* O8 Ti3 V1 (space group P63mc): DFT (PBEsol) total magnetic moment per atom 0.08 Bohr magnetons per atom
* WCrN2 (space group P-3m1), on the lattice of WMoN2: DFT (PBE) total magnetic moment per atom 0.38 Bohr magnetons per atom
* FeMn2CSn (space group P4/mmm), at 2 GPa: r2SCAN meta-GGA total magnetic moment per atom 1.79 Bohr magnetons per atom
* Mg1 Mn6 Sn6 (space group P6/mmm), antiferromagnetic order between adjacent (0001) planes: r2SCAN meta-GGA total magnetic moment per atom 0.00 Bohr magnetons per atom